Calculated properties

Task: estimate the RPBE//r²SCAN+rVV10 result for the reaction Mg (adatom) + In (top layer) → Mg (top layer) + In (adatom) (incorporation of an adatom) on clean InN(11-20) (1.40 nm² cell) (remark: not checked against measurements).
Answer: energy of incorporation, negative when favorable -1.32 eV

Q: What does r²SCAN+rVV10 give for the reaction In (adatom) + As (top layer) → In (top layer) + As (adatom) (incorporation of an adatom) on clean Si(001)-2x1, As top layer (2.36 nm² surface cell) (remark: not checked against measurements)?
A: The energy of incorporation, negative when favorable is 0.42 eV.

Q: What does RPBE//r²SCAN+rVV10 give for the reaction Pb (adatom) + Si (top layer) → Pb (top layer) + Si (adatom) (incorporation of an adatom) on clean Si(001)-2×1 at an in-plane strain of −1.5% (2.29 nm² surface cell) (remark: not checked against measurements)?
A: The energy of incorporation, negative when favorable is 0.43 eV.

Task: estimate the r²SCAN+rVV10 result for the reaction Al (adatom) + Si (top layer) → Al (top layer) + Si (adatom) (incorporation of an adatom) on clean Si(001)-2×1 at an in-plane strain of +1.5% (2.44 nm² surface cell) (remark: not checked against measurements; includes a change in the dimers' buckling and spins).
Answer: energy of incorporation, negative when favorable -0.16 eV